Hf (P6$_3$/mmc), diffusion of interstitial chromium by DFT (r2SCAN) (remark: this method missed its lab check) => E$_{saddle}$,max − E$_{sub}$ 2.30 eV